First-principles data

Formula, Symmetry, System, Theory, Remark, Result
CsFeO2, Fd-3m, -, r2SCAN+U, -, E_f -1.8 eV atom⁻¹
MgP₅PtSc₃, P2₁/m, -, r2SCAN+rVV10, -, calculated band gap E_g 0.0 eV
Bi2PtO6, P-31c, -, r2SCAN+rVV10, -, ρ 9.50 g/cm^3; energy relative to competing phases 52 meV atom⁻¹; cohesive energy (E_coh) 4.15 eV atom⁻¹
SbSe3, C2, -, r2SCAN+rVV10, -, net magnetic moment μ 0.0 Bohr magnetons per atom
As₂Sn₂Sr, R3̄m, -, PBEsol, -, E_f -0.6 eV atom⁻¹
As₃Ge₂MgPZn, P1, -, r2SCAN+rVV10, -, net magnetic moment μ 0.0 Bohr magnetons per atom
YFe2Ge2, I4/mmm, "double counting: fixed, bands: pbesol, kelvin: 600", PBEsol+DMFT at 600 K with a fixed double counting, -, "spectral weight on magnetic ions normalised to the total at the poorer edge of the DMFT energy gap, assigned 0 if there is no gap or a broad band sets it 0.00 %"
AuF₆Y, C2/m, -, r2SCAN, -, ρ 5.12 g/cm^3; energy relative to competing phases 53 meV atom⁻¹; cohesive energy (E_coh) 4.38 eV atom⁻¹
AsNiSb, Pbca, -, r2SCAN, -, B_0 110 GPa
B₂S₂Se, C2/c, -, r2SCAN+rVV10, -, calculated min. direct gap 1.63 eV
S₃Se₃ThZr₂, P31m, -, r2SCAN+rVV10, -, volume 26 A^3/atom
LaCo2F7, Pnma, -, r2SCAN+U, -, ρ 4.95 g/cm^3; energy relative to competing phases 76 meV atom⁻¹
MoO₅Sr₂, P2₁2₁2₁, -, r2SCAN+rVV10, -, ρ 4.90 g/cm^3; energy relative to competing phases -1 meV atom⁻¹; cohesive energy (E_coh) 5.90 eV atom⁻¹
O₄RuTl, P2, -, r2SCAN, -, site magnetic moment (max.) 1.41 μ_B; saturation magnetic polarisation J_s 0.06 T; magnitude of the spin polarisation of the Fermi-level density of states 66 %; min(E_non-FM) − E_FM -100 meV per magnetic atom
AgAl₂Ga, R3̄m, -, derived from r2SCAN and from the RPA on the volume (on r2SCAN's orbitals), -, contraction due to the RPA correction -1.9 %
Fe₄GaMnO₂₄Sc₂Y₈, P2₁/c, -, a test of r2SCAN's magnetic order (no splitting calculated), not an altermagnet, HSE06 mean altermagnetic band splitting 0.000 eV